First-principles data

Q: What does r²SCAN+rVV10 give for a surface Al atom (bonded to 5 O; 3.0 Å below the adsorbate-free surface's top heavy atom) beside reacted ZnEt2 (split into C2H5Zn (on O) and C2H5 (on Al)) on clean amorphous Al2O3 (surface concentration Γ = 0.90 nm⁻²) (remark: one small patch, and a learned potential made the glass; other products may be lower)?
A: The shortest bond length Al-O is 1.77 Å and the longest bond length Al-O is 2.10 Å.